Simulation summary

the gas-phase ion-pair formation e⁻ + NbOF → NbF⁺ + O⁻ + e⁻; ωB97M-V//ωB97X-D3(BJ) (remark: not checked against measurements; unsure, as CCSD(T) disagrees); thermodynamic energy threshold E_thr at 0 K: 13.09 eV
gas-phase dissociative ionization e⁻ + MoCl4(PMe3)2 → MoCl3(PMe3)2 + Cl⁺ + 2 e⁻; B2GP-PLYP-D3(BJ)//ωB97X-D3(BJ) (remark: not checked against measurements); thermodynamic energy threshold E_thr at 0 K: 16.20 eV
reaction NHF2(g) + e⁻ → NF2⁺(g) + H(g) + 2e⁻; r2SCAN-D4//ωB97X-D3(BJ) (remark: not checked against measurements); thermodynamic energy threshold E_thr at 0 K: 14.55 eV
gas-phase dissociative electron attachment e⁻ + FeCpH(CO) → FeH(CO) + Cp⁻; ωB97M-V//ωB97X-D3(BJ) (remark: not checked against measurements); thermodynamic energy threshold E_thr at 0 K: 1.35 eV
gas-phase ion-pair formation e⁻ + ZnEt2(AsH3) → ZnEt(AsH3)⁺ + C2H5⁻ + e⁻; B2GP-PLYP-D3(BJ)//ωB97X-D3(BJ) (remark: not checked against measurements); thermodynamic energy threshold E_thr at 0 K: 8.47 eV
the gas-phase dissociative ionization e⁻ + SnCl2(OH)2 → SnCl(OH)2⁺ + Cl + 2 e⁻; CCSD(T)//ωB97X-D3(BJ) (remark: not checked against measurements); thermodynamic energy threshold E_thr at 0 K: 11.96 eV
gas-phase dissociative ionization e⁻ + Mo(tBu)F5 → Mo(tBu)F4⁺ (as loosely held pieces) + F + 2 e⁻; PBE0-D3(BJ)//ωB97X-D3(BJ) (remark: not checked against measurements); thermodynamic energy threshold E_thr at 0 K: 11.20 eV
dissociative attachment process e + InF2Br → Br⁻ + InF2 in the gas phase; r2SCAN-D4//ωB97X-D3(BJ) (remark: not checked against measurements); thermodynamic energy threshold E_thr at 0 K: -0.24 eV
the gas-phase dissociative ionization e⁻ + IrCp(PH3) → Ir(PH3)⁺ + Cp + 2 e⁻; ωB97M-V//ωB97X-D3(BJ) (remark: not checked against measurements); thermodynamic energy threshold E_thr at 0 K: 10.50 eV
gas-phase dissociative ionization e⁻ + MoO2Cl(NEtMe) → MoOCl(NEtMe) + O⁺ + 2 e⁻; ωB97M-V//ωB97X-D3(BJ) (remark: not checked against measurements; a ground state's spin is unsure); thermodynamic energy threshold E_thr at 0 K: 20.04 eV
reaction GeFCl3(g) + e⁻ → GeFCl2⁺(g) + Cl(g) + 2e⁻; CCSD(T)//ωB97X-D3(BJ) (remark: not checked against measurements); thermodynamic energy threshold E_thr at 0 K: 12.75 eV
gas-phase NH2⁺ formation via e⁻ + GaCl2(NH2) → GaCl2 + NH2⁺ + 2e⁻; r2SCAN-D4//ωB97X-D3(BJ) (remark: not checked against measurements); thermodynamic energy threshold E_thr at 0 K: 14.54 eV
the gas-phase dissociative ionization e⁻ + PtBr3 → PtBr2 + Br⁺ + 2 e⁻; r2SCAN-D4//ωB97X-D3(BJ) (remark: not checked against measurements); thermodynamic energy threshold E_thr at 0 K: 13.51 eV
reaction WF2Cl4(g) + e⁻ → WFCl4⁺(g) + F(g) + 2e⁻; PBE0-D3(BJ)//ωB97X-D3(BJ) (remark: not checked against measurements); thermodynamic energy threshold E_thr at 0 K: 12.47 eV
reaction TiFCl2(g) + e⁻ → TiFCl⁺(g) + Cl(g) + 2e⁻; B2GP-PLYP-D3(BJ)//ωB97X-D3(BJ) (remark: not checked against measurements); thermodynamic energy threshold E_thr at 0 K: 12.64 eV
dissociative (e,2e) reaction of gas-phase AlCl3 leading to neutral AlCl2 and the Cl⁺ ion; ωB97M-V//ωB97X-D3(BJ) (remark: not checked against measurements); thermodynamic energy threshold E_thr at 0 K: 18.00 eV
polar dissociation of an isolated Sn(SH)4 molecule to Sn(SH)3⁺ and SH⁻ by electron impact; ωB97M-V//ωB97X-D3(BJ) (remark: not checked against measurements); thermodynamic energy threshold E_thr at 0 K: 7.82 eV
gas-phase dissociative electron attachment e⁻ + HfCp2F2 → HfCp2F⁻ + F; ωB97M-V//ωB97X-D3(BJ) (remark: not checked against measurements); thermodynamic energy threshold E_thr at 0 K: 6.16 eV
neutral loss of CHF2 on electron ionization of gaseous CF3CF2CHF2 (products: C2F5⁺ + CHF2 + 2 e⁻), parent molecule: 1,1,1,2,2,3,3-heptafluoropropane; ωB97M-V//ωB97X-D3(BJ); thermodynamic energy threshold E_thr at 0 K: 13.08 eV
gas-phase SiCl3⁺ formation via e⁻ + Sn(SiCl3)Cl3 → SnCl3 + SiCl3⁺ + 2e⁻; PBE0-D3(BJ)//ωB97X-D3(BJ) (remark: not checked against measurements); thermodynamic energy threshold E_thr at 0 K: 10.47 eV
reaction MgHCl(g) + e⁻ → MgH⁺(g) + Cl(g) + 2e⁻; B2GP-PLYP-D3(BJ)//ωB97X-D3(BJ) (remark: not checked against measurements); thermodynamic energy threshold E_thr at 0 K: 11.80 eV
reaction ZrH2Cl2(g) + e⁻ → ZrHCl2⁺(g) + H(g) + 2e⁻; CCSD(T)//ωB97X-D3(BJ) (remark: not checked against measurements); thermodynamic energy threshold E_thr at 0 K: 10.66 eV
gas-phase dissociative ionization e⁻ + MoEtCl → MoCl + C2H5⁺ + 2 e⁻; B2GP-PLYP-D3(BJ)//ωB97X-D3(BJ) (remark: not checked against measurements); thermodynamic energy threshold E_thr at 0 K: 10.62 eV
gas-phase dissociative electron attachment e⁻ + ZrCpF3 → ZrCpF2 + F⁻; B2GP-PLYP-D3(BJ)//ωB97X-D3(BJ) (remark: not checked against measurements); thermodynamic energy threshold E_thr at 0 K: 3.09 eV